{"formula": "AlGaNi2Fe2Ti2", "sg": "#115", "xc": "DFT (r2SCAN)", "absorption of a small sphere in water (400 to 700 nm) [μm²/μm³]": 10, "absorption of a small sphere in water (700 to 1350 nm) [μm²/μm³]": 5.3}